Q: What does HSE06+SOC give for the Cd0.5625Zn0.4375Se/Zn0.375Mg0.625Se0.75Te0.25 interface, (001) orientation, at the in-plane lattice constant of InP?
A: The conduction band offset Ec(Zn0.375Mg0.625Se0.75Te0.25) − Ec(Zn0.4375Cd0.5625Se) is 0.771 eV, the valence band offset Ev(Zn0.4375Cd0.5625Se) − Ev(Zn0.375Mg0.625Se0.75Te0.25) is 0.00352 eV, the theoretical bandgap of Cd0.5625Zn0.4375Se is 1.68 eV and the theoretical bandgap of Zn0.375Mg0.625Se0.75Te0.25 is 2.46 eV.

Task: estimate the HSE06+SOC result for In0.375Ga0.625As/In0.375Al0.625As on In0.375Ga0.625As(001).
Answer: conduction band offset Ec(In0.375Al0.625As) − Ec(In0.375Ga0.625As) 0.664 eV, valence band offset Ev(In0.375Ga0.625As) − Ev(In0.375Al0.625As) 0.324 eV, theoretical bandgap of In0.375Ga0.625As 0.743 eV and theoretical bandgap of In0.375Al0.625As 1.73 eV

Task: estimate the HSE06+SOC result for Al0.0625Ga0.9375As0.4375Sb0.5625/In0.4375Al0.1875Ga0.375As on InP(001).
Answer: conduction band offset Ec(In0.4375Al0.1875Ga0.375As) − Ec(Al0.0625Ga0.9375As0.4375Sb0.5625) -0.361 eV, valence band offset Ev(Al0.0625Ga0.9375As0.4375Sb0.5625) − Ev(In0.4375Al0.1875Ga0.375As) 0.502 eV, theoretical bandgap of Al0.0625Ga0.9375As0.4375Sb0.5625 0.777 eV and theoretical bandgap of In0.4375Al0.1875Ga0.375As 0.918 eV

Task: estimate the HSE06+SOC result for the Ge0.90625Si0.09375/Ge0.6875Si0.3125 interface, (001) orientation, at the in-plane lattice constant of Si0.75Ge0.25.
Answer: conduction band offset Ec(Si0.3125Ge0.6875) − Ec(Si0.09375Ge0.90625) -0.0948 eV, valence band offset Ev(Si0.09375Ge0.90625) − Ev(Si0.3125Ge0.6875) 0.232 eV, theoretical bandgap of Ge0.90625Si0.09375 0.634 eV and theoretical bandgap of Ge0.6875Si0.3125 0.771 eV

Task: estimate the HSE06+SOC result for the InAs/In0.3125Al0.6875As0.375Sb0.625 interface, (001) orientation, at the in-plane lattice constant of InAs.
Answer: conduction band offset Ec(In0.3125Al0.6875As0.375Sb0.625) − Ec(InAs) 1.18 eV, valence band offset Ev(InAs) − Ev(In0.3125Al0.6875As0.375Sb0.625) -0.167 eV, theoretical bandgap of InAs 0.300 eV and theoretical bandgap of In0.3125Al0.6875As0.375Sb0.625 1.31 eV

Task: estimate the HSE06+SOC result for Al0.25Ga0.75As/In0.125Ga0.875As0.75Sb0.25 on GaAs(001).
Answer: conduction band offset Ec(In0.125Ga0.875As0.75Sb0.25) − Ec(Al0.25Ga0.75As) -0.256 eV, valence band offset Ev(Al0.25Ga0.75As) − Ev(In0.125Ga0.875As0.75Sb0.25) -0.613 eV, theoretical bandgap of Al0.25Ga0.75As 1.62 eV and theoretical bandgap of In0.125Ga0.875As0.75Sb0.25 0.754 eV

Q: What does HSE06+SOC give for In0.875Ga0.125As/In0.3125Al0.6875As0.5625Sb0.4375 on In0.375Al0.625As(001)?
A: The conduction band offset Ec(In0.3125Al0.6875As0.5625Sb0.4375) − Ec(In0.875Ga0.125As) is 1.07 eV, the valence band offset Ev(In0.875Ga0.125As) − Ev(In0.3125Al0.6875As0.5625Sb0.4375) is -0.152 eV, the theoretical bandgap of In0.875Ga0.125As is 0.376 eV and the theoretical bandgap of In0.3125Al0.6875As0.5625Sb0.4375 is 1.29 eV.

Task: estimate the HSE06+SOC result for the GaSb0.75As0.25/Al0.25In0.75As interface, (001) orientation, at the in-plane lattice constant of GaSb0.75As0.25.
Answer: conduction band offset Ec(In0.75Al0.25As) − Ec(GaAs0.25Sb0.75) -0.360 eV, valence band offset Ev(GaAs0.25Sb0.75) − Ev(In0.75Al0.25As) 0.619 eV, theoretical bandgap of GaSb0.75As0.25 0.570 eV and theoretical bandgap of Al0.25In0.75As 0.829 eV

Q: What does HSE06+SOC give for the In0.375Ga0.625As0.8125Sb0.1875/Al0.75Ga0.25As0.4375Sb0.5625 interface, (001) orientation, at the in-plane lattice constant of InP?
A: The conduction band offset Ec(Al0.75Ga0.25As0.4375Sb0.5625) − Ec(In0.375Ga0.625As0.8125Sb0.1875) is 0.907 eV, the valence band offset Ev(In0.375Ga0.625As0.8125Sb0.1875) − Ev(Al0.75Ga0.25As0.4375Sb0.5625) is 0.0729 eV, the theoretical bandgap of In0.375Ga0.625As0.8125Sb0.1875 is 0.505 eV and the theoretical bandgap of Al0.75Ga0.25As0.4375Sb0.5625 is 1.49 eV.

Task: estimate the HSE06+SOC result for the In0.3125Ga0.6875As0.8125Sb0.1875/AlSb0.4375As0.5625 interface, (001) orientation, at the in-plane lattice constant of InP.
Answer: conduction band offset Ec(AlAs0.5625Sb0.4375) − Ec(In0.3125Ga0.6875As0.8125Sb0.1875) 0.731 eV, valence band offset Ev(In0.3125Ga0.6875As0.8125Sb0.1875) − Ev(AlAs0.5625Sb0.4375) 0.308 eV, theoretical bandgap of In0.3125Ga0.6875As0.8125Sb0.1875 0.513 eV and theoretical bandgap of AlSb0.4375As0.5625 1.55 eV

Task: estimate the HSE06+SOC result for the Ge0.8125Si0.1875/Si0.1875Ge0.71875Sn0.09375 interface, (001) orientation, at the in-plane lattice constant of Si0.125Ge0.875.
Answer: conduction band offset Ec(Si0.1875Ge0.71875Sn0.09375) − Ec(Si0.1875Ge0.8125) -0.00779 eV, valence band offset Ev(Si0.1875Ge0.8125) − Ev(Si0.1875Ge0.71875Sn0.09375) -0.188 eV, theoretical bandgap of Ge0.8125Si0.1875 0.892 eV and theoretical bandgap of Si0.1875Ge0.71875Sn0.09375 0.696 eV

Q: What does HSE06+SOC give for the Ge0.71875Si0.28125/Ge0.28125Si0.71875 interface, (001) orientation, at the in-plane lattice constant of Si0.75Ge0.25?
A: The conduction band offset Ec(Si0.71875Ge0.28125) − Ec(Si0.28125Ge0.71875) is -0.190 eV, the valence band offset Ev(Si0.28125Ge0.71875) − Ev(Si0.71875Ge0.28125) is 0.455 eV, the theoretical bandgap of Ge0.71875Si0.28125 is 0.750 eV and the theoretical bandgap of Ge0.28125Si0.71875 is 1.02 eV.